DFT results

strained hexagonal BN (ε = (−1, −1)%) with C impurities at (0,0), (0,1) and (1,1) on the boron sublattice and at (0,0), (1,0) and (1,1) on the nitrogen sublattice | PBE | Huang-Rhys (HR) factor S: 1.64 | Stark dipole moment: 12.0 D | triplet energy relative to the ground state: 1.50 eV